DFT results

RPBE predicts that H2S adsorbed on bare Nb(110) (coverage 0.81 per nm², intact) (remark: at best metastable, as a reacted form is lower in r2SCAN+rVV10) has a d_min(S_ads-Nb_surf) of 2.57 Å.